Simulation summary

At the rev-vdW-DF2//r2SCAN+rVV10 level, the etch reaction HfF4(s) + 2 H2(g) → HfH2F2(g) + 2 HF(g) of crystalline HfF4 [C2/c] (remark: only r2SCAN+rVV10 has a lab check's verdict) shows a net reaction energy per atom removed of 6.35 eV.
According to RPBE//r2SCAN+rVV10, the reaction Al* + 3 F* + Ga(NMe2)3(g) → Al vacancy + AlF2(NMe2)(g) + GaF(NMe2)2(g) at a top Al atom (originally bonded to 5 F) on amorphous-state AlF3 (1.39 nm² surface cell) (remark: r2SCAN+rVV10 missed its lab check on which materials etch; one site of one small amorphous model) has a net reaction energy per atom removed of 2.44 eV.
According to ωB97M-V//r2SCAN+rVV10, the reaction Al* + 3 F* + PMe3(g) → Al vacancy + AlF3(PMe3)(g) at a top Al atom (originally bonded to 2 O and 2 F) on amorphous Al2O3 with 7.2 F per nm² (1.11 nm² cell) (remark: not checked against measurements; one patch of a glass that a learned potential made; the surface is metastable, as it has a lower form) has a net reaction energy per atom removed of 1.63 eV.
According to RPBE//r2SCAN+rVV10, the reaction Hf* + 4 Cl* + 3 H2(g) → Hf vacancy + HfH3Cl(g) + 3 HCl(g) at a top Hf atom (originally bonded to 4 O and 3 Cl) on Cl-terminated (-111) surface of monoclinic HfO2 with 9.2 Cl atoms per nm² (1.31 nm² surface cell) (remark: r2SCAN+rVV10 missed its lab check on which materials etch; includes the strain of a crowded layer; may include a rearrangement of the surface) has a net reaction energy per atom removed of 3.46 eV.